Formula  System  Method  Remark  Result
an O vacancy near the interface of amorphous Al2O3 on amorphous In3GaZn2O8  2.2 Å into the amorphous Al2O3 from interface 1  TASK  one site in one model; a metastable level in HSE06; the same calculation in HSE06 missed its lab check  transition level above valence band of amorphous In3GaZn2O8 (+1/0) 1.90 eV
O vacancy decorated with 2 H atoms near the amorphous HfO2/amorphous In3GaZn2O8 interface  a-In3GaZn2O8 side of interface 1, d = 6.4 Å  r2SCAN  one site in one model; one charge is only metastable; the glass itself may hold the carrier; the passivant doesn't stay bonded at the defect; the same calculation in HSE06 missed its lab check  transition level above valence band of amorphous In3GaZn2O8 (+4/+2) 1.57 eV